First-principles data

Task: estimate the DFT-r2SCAN result for Nb1 Si1 Ta2 [#82].
Answer: spin polarisation of the current, negative for the minority spin 0.0 %, lowest plasma frequency of any direction 1.33 eV, highest plasma frequency of any direction 1.80 eV, resistivity times mean free path 35.0 10⁻¹⁶ Ω m², resistivity times mean free path, along the best axis 30.4 10⁻¹⁶ Ω m² and resistivity times mean free path, along the worst axis 49.8 10⁻¹⁶ Ω m²

Q: What does DFT-PBEsol give for SmVO4 [I41/a]?
A: The density is 6.00 g/cm³.